Calculated properties

At the HSE12s level, the (010) surface of Ba2Au6AgZn (space group C2/m) (10.3 Å film) shows a work function of 3.93 eV.
At the LDA level, the (100) surface of IrB (space group Cmcm) (6.0 Å film) shows a work function of 5.10 eV.
At the HSE06 level, the (100) surface of BaPtPdIn$_2$ (space group P4/nmm) (9.5 Å film) (remark: doubtful: the cells may differ in a second way, such as a distortion that only some of them made, so their differences needn't come from the stated change) shows a work function of 3.32 eV.
At the LDA level, the (110) surface of Ag$_9$Cu (space group P4/m) (4.5 Å film) (remark: doubtful: the k-mesh, or the interpolation on it, may be too coarse) shows a work function of 4.32 eV.
According to HSE06, the (110) surface of ScZrRh$_2$ (space group Fm$\bar{3}$m) (4.6 Å film) (remark: doubtful) has a work function of 3.75 eV.
At the vdW-DF-C09 level, the (100) surface of TaIrZn2 (space group I-4m2) (10.4 Å film) shows a work function of 4.24 eV.
According to HSE06, the (100) surface of LaInO (space group P4/nmm) (10.1 Å film) (remark: doubtful) has a work function of 2.21 eV.
At the HSE06 level, the (010) surface of La$_2$AlSi (space group Pmc2$_1$) (18.2 Å film) shows a work function of 3.37 eV.